Computed values

MgHfPtZn [F-43m], +1.5% biaxial strain in (001), no Poisson relaxation / r2SCAN (remark: without LO-TO splitting) / highest-frequency Γ mode without LO–TO splitting: 262 cm-1
Pt2Mo-type VNi2 [Immm], +2% uniaxial strain along [001] / PBEsol (remark: without LO-TO splitting) / highest-frequency Γ mode without LO–TO splitting: 276 cm-1
Na2AuF [R-3m] / vdW-DF2 (remark: doubtful: it relaxed to a cell whose proportions differ from the given one's by over 8%; without LO-TO splitting) / highest-frequency Γ mode without LO–TO splitting: 253 cm-1
ordered Sn0.25Si0.25Ge0.5 [Pmm2] / r2SCAN (remark: without LO-TO splitting) / highest-frequency Γ mode without LO–TO splitting: 367 cm-1
MnRh2Al3 [P4/mmm], +0.75% biaxial strain in the (001) plane / HSE06 (remark: without LO-TO splitting) / highest-frequency Γ mode without LO–TO splitting: 390 cm-1
MgAgZn [Imma] / HSE06 (remark: without LO-TO splitting) / highest-frequency Γ mode without LO–TO splitting: 263 cm-1
Ca2PdCuN2 [Pmmm] / PBEsol (remark: doubtful: it relaxed to a cell whose proportions differ from the given one's by over 8%; without LO-TO splitting) / highest-frequency Γ mode without LO–TO splitting: 862 cm-1
TiPtSe3Te [P3m1], lattice parameters set to HfPtSe3Te values / rVV10 (remark: without LO-TO splitting) / highest-frequency Γ mode without LO–TO splitting: 237 cm-1
Sn2CGe [Fmm2] / SevenNet-0 (machine-learned potential) (remark: without LO-TO splitting) / highest-frequency Γ mode without LO–TO splitting: 571 cm-1
Cd2Pb2SeTe3 [R3m] / r2SCAN (remark: without LO-TO splitting) / highest-frequency Γ mode without LO–TO splitting: 169 cm-1
YZnGa3 [I4mm] / PET-OMAD-S (machine-learned potential) (remark: without LO-TO splitting) / highest-frequency Γ mode without LO–TO splitting: 267 cm-1
MnFeTe2 [P-4m2] / rVV10 (remark: doubtful: the cells may be in different spin or electronic states, so their differences needn't come from the stated change; without LO-TO splitting) / highest-frequency Γ mode without LO–TO splitting: 272 cm-1